| Crystal | Case | Method | Remark | Binding energy E_b of the nitrogen 1s level with respect to the vacuum level of the surface without adsorbates (calibrated to one measured line) [eV] |
|---|---|---|---|---|
| hydroxylated h-La2O3(0001) with 10.0 OH nm⁻² | N atom (in C6H6N; bonded to H and C, and to 2 La of the surface) of the adsorbed product of the step OH* + aniline → NHPh* + H2O, coverage 0.83 per nm² | r²SCAN ΔSCF on r²SCAN+rVV10 geometries | its lab check passed, but had no case like this; one of several forms of this termination; the surface is metastable, as it has a lower form; the product may have lower forms; a little less sure, as it converged slowly | 400.78 |